Computed values

MgCdSn2O6 in R3 / DFT-PBEsol / longitudinal speed of sound in a polycrystal 5.927 km/s / transverse speed of sound in a polycrystal 3.081 km/s / elastic Debye temperature 446.7 K
Pt4Ca4Si3Ge in R3 / DFT-PBEsol / longitudinal speed of sound in a polycrystal 3.891 km/s / transverse speed of sound in a polycrystal 1.490 km/s / elastic Debye temperature 181.7 K
Sc4CSeS2 in Cmmm / DFT-HSE06 / longitudinal speed of sound in a polycrystal 7.316 km/s / transverse speed of sound in a polycrystal 4.440 km/s / elastic Debye temperature 569.0 K
cesium rubidium palladium selenide (CsRbPdSe2) in C2/m / DFT-PBEsol / longitudinal speed of sound in a polycrystal 2.914 km/s / transverse speed of sound in a polycrystal 1.514 km/s / elastic Debye temperature 162.3 K
manganese cadmium aluminum oxide (MnCdAl4O8) in F-43m / DFT-r2SCAN / longitudinal speed of sound in a polycrystal 8.036 km/s / transverse speed of sound in a polycrystal 4.042 km/s / elastic Debye temperature 622.5 K
intermetallic RuFeIr4 in Pmmm / DFT-PBEsol / longitudinal speed of sound in a polycrystal 5.641 km/s / transverse speed of sound in a polycrystal 3.278 km/s / elastic Debye temperature 455.3 K
B2NP in Pmc2_1 / DFT-PBEsol / longitudinal speed of sound in a polycrystal 12.76 km/s / transverse speed of sound in a polycrystal 8.204 km/s / elastic Debye temperature 1310 K
intermetallic Sc2RhZn in Fm-3m / PET-MAD-S 1.6 (machine-learned potential) / longitudinal speed of sound in a polycrystal 5.123 km/s / transverse speed of sound in a polycrystal 2.582 km/s / elastic Debye temperature 332.5 K
intermetallic Ni7PdCu4Sn4 in Pmmm / DFT-PBEsol / longitudinal speed of sound in a polycrystal 4.981 km/s / transverse speed of sound in a polycrystal 2.384 km/s / elastic Debye temperature 338.4 K
Cu2Ga4P2SeS3 in C2 / DFT-PBEsol / longitudinal speed of sound in a polycrystal 5.460 km/s / transverse speed of sound in a polycrystal 2.954 km/s / elastic Debye temperature 365.2 K
L12 Ni3Ge / MACE-MPA-0 (machine-learned potential) / longitudinal speed of sound in a polycrystal 5.771 km/s / transverse speed of sound in a polycrystal 3.050 km/s / elastic Debye temperature 450.6 K
InAl5P2As3Sb in Pmm2 / DFT-r2SCAN / longitudinal speed of sound in a polycrystal 5.808 km/s / transverse speed of sound in a polycrystal 3.307 km/s / elastic Debye temperature 380.1 K